{"formula": "orthorhombic AsSnSr4", "sg": "Cmcm", "xc": "DFT-PBEsol", "remark": "without LO-TO splitting", "highest optical phonon frequency at Γ [1/cm]": 162}
{"formula": "orthorhombic CoFeNi4Ta2", "sg": "Cmmm", "xc": "BEEF-vdW", "magnetic moment [μ_B/atom]": 0.31}
{"formula": "orthorhombic germanium monosulfide", "case": "under uniaxial strain of +1.6% in the [001] direction", "xc": "rVV10", "remark": "without LO-TO splitting", "highest optical phonon frequency at Γ [1/cm]": 311}
{"formula": "tetragonal MgTa2O6 (magnesium tantalate)", "sg": "P42/mnm", "case": "under uniaxial strain of -0.8% in the [110] direction", "xc": "DFT-PBEsol", "lowest q = 0 optical phonon frequency ν_opt (minus sign if imaginary) [1/cm]": 25.25}
{"formula": "cubic CuPt6Sb", "sg": "Fm-3m", "xc": "PET-OMat-S (machine-learned potential)", "volume [A^3/atom]": 15.8}
{"formula": "Ba2Cd3AgGe4", "sg": "C222", "xc": "DFT-r2SCAN", "volume [A^3/atom]": 24.5}
{"formula": "tetragonal AlNbO4 (aluminium niobate)", "sg": "I41md", "case": "+1.5% shear, axes [001] and [100]", "xc": "DFT-PBEsol", "energy relative to the unstrained structure [meV/atom]": 0.792, "τ [GPa]": 1.641}
{"formula": "rhombohedral Ca3Pt6SrZn2", "sg": "R3m", "xc": "PET-MAD-S 1.6 (machine-learned potential)", "volume [A^3/atom]": 18.9}
{"formula": "tetragonal Ga4Sb2SnTe", "sg": "I-42m", "xc": "PET-OMAD-S (machine-learned potential)", "volume [A^3/atom]": 28.9}
{"formula": "triclinic GaInSSe2TeZn", "sg": "P1", "xc": "PET-OMAD-S+D3(BJ) (machine-learned potential)", "polycrystalline transverse sound velocity [km/s]": 2.034, "Debye temperature from elastic wave velocities [K]": 231.1}
{"formula": "triclinic Ge3P4RuSn", "sg": "P1", "xc": "LAK", "remark": "doubtful: it includes the strain energy of another functional's geometry", "formation energy from the elements [eV/atom]": -0.13}
{"formula": "ZrHfMo", "sg": "I4mm", "xc": "DFT-HSE06", "remark": "doubtful: it includes the strain energy of another functional's geometry", "formation energy from the elements [eV/atom]": 0.06}
{"formula": "rhombohedral Cd3MgS2Se2", "sg": "R3m", "case": "under an applied pressure of 1.5 GPa", "xc": "DFT-PBEsol", "remark": "without LO-TO splitting", "highest optical phonon frequency at Γ [1/cm]": 320}
{"formula": "cubic IrLiSbSc", "sg": "F-43m", "xc": "MS2", "directional harmonic mean hole mass ⟨1/m_h*⟩⁻¹ [m₀]": 0.313}
{"formula": "trigonal CrRh9Ta2", "sg": "P-3m1", "xc": "r²SCAN+rVV10", "volume [A^3/atom]": 14.0}
{"formula": "rhombohedral COTe", "sg": "R3m", "xc": "r²SCAN+D3(BJ)", "remark": "without LO-TO splitting", "highest optical phonon frequency at Γ [1/cm]": 1975}
{"formula": "tetragonal Pb2SeTe2Zn", "sg": "I-4m2", "xc": "LAK", "formation energy from the elements [eV/atom]": -0.44}
{"formula": "Cd3ZnS4", "sg": "P-4m2", "xc": "DFT-HSE06", "calculated bandgap energy [eV]": 2.31}
{"formula": "rhombohedral MgN2Ti", "sg": "R-3m", "case": "under an applied pressure of 4.5 GPa", "xc": "DFT-HSE06", "unit-cell edge length a [Å]": 2.980, "c [Å]": 14.79, "mass per unit volume [g/cm³]": 4.388, "mean nearest-neighbor separation [Å]": 2.088, "smallest first-neighbour distance of nitrogen [Å]": 2.058, "maximum first-shell N–neighbour separation r_max [Å]": 2.178}
{"formula": "cubic Pb5Si3", "sg": "P-43m", "xc": "SOGGA", "volume [A^3/atom]": 31.8}
{"formula": "tetragonal ordered Si0.1Ge0.9", "sg": "I-4m2", "xc": "r²SCAN0", "calculated minimum direct band gap [eV]": 1.676}
{"formula": "monoclinic Cd2Hg2Se5Zn", "sg": "Cm", "case": "-1.5% (001) biaxial strain", "xc": "PET-OMAD-S (machine-learned potential)", "lowest q = 0 optical phonon frequency ν_opt (minus sign if imaginary) [1/cm]": 19.62}
{"formula": "cubic Cl6Cs2IrRb", "sg": "Fm-3m", "xc": "DFT-PBEsol", "mean high-frequency relative permittivity": 3.124, "static refractive index n(0) averaged over directions": 1.768, "linear birefringence (e-ray index minus o-ray index)": 0.000}
{"formula": "tetragonal Al2GaInN4", "sg": "P-42m", "xc": "HSE06+BSE", "real part of the complex refractive index at 589 nm with excitonic effects": 2.432}